Calculated properties

Formula, Symmetry, Method, "Speed of sound (shear waves, polycrystal) [km s⁻¹]", ΘD (elastic) [K]
KRb3Na2Ir2Br12, Cm, PET-MAD-S 1.6 (machine-learned potential), 1.195, 123.4
Rb4Li4SeSTe2, "I4mm, no. 107", DFT (PBEsol), 1.897, 206.7
ordered In0.5Al0.5S, "C2, no. 5", DFT (PBEsol), 1.557, 172.6
CoRuNi4Cu6, "Cm, no. 8", PET-OMat-S (machine-learned potential), 2.730, 402.7
Ta8Ni3Pt, "P422, no. 89", EAM (force field), 1.812, 241.1
Lu4Te2SeS, "P2/m, no. 10", DFT (PBEsol), 1.909, 223.3
Nb2Rh2AsP, "P2_1/m, no. 11", r2SCAN meta-GGA, 2.969, 403.9
AgHg2InSeS3, "Cm, no. 8", PET-MAD-S 1.6 (machine-learned potential), 1.408, 159.5
Y4Ni2SiGe3, Cm, PET-OMat-S (machine-learned potential), 3.033, 370.9
SrCaPd2Ag2, Imm2, HSE06 hybrid DFT, 1.927, 231.4
SrCaIn2Al2TeSe7, "P1, no. 1", PET-MAD-S 1.6+D3(BJ) (machine-learned potential), 2.011, 219.1
Mg4Rh8AlSi3, "Pm-3m, no. 221", MACE-MPA-0 (machine-learned potential), 3.280, 455.4
Co2IrPtAl12, Pm, PET-OMat-S (machine-learned potential), 2.571, 346.3
FeAl2Cd4, "C2/m, no. 12", MACE-MPA-0 (machine-learned potential), 1.784, 222.9
MgAs2P2, P21/c, PET-OMat-S (machine-learned potential), 2.653, 313.9
Ba5ZnCd5, Amm2, PET-OMat-S (machine-learned potential), 1.057, 106.7